First-principles data

Compound; Space group; Case; Theory; Remark; d(F–Si) at the defect [Å]
disilicon dinitride oxide; Cmc21, #36; nearest-neighbor V_Si–F_O pair, defect charge -2, C1 point symmetry; PBEsol at r²SCAN's lattice; -; 1.589
4H-silicon carbide; P63mc, #186; nearest-neighbor Si_C–F_C pair, 4H polytype, -1 charge state, C1 symmetry; PBEsol at r²SCAN's lattice; the structure may be metastable in r2SCAN; 1.630